Computed values

bixbyite In₂O₃, Ge–N complex (Ge_{In}–N_{O}), charge +3, C1 symmetry by r2SCAN => nitrogen–oxygen bond distance in the defect center 1.358 Å, total spin magnetic moment 1 μB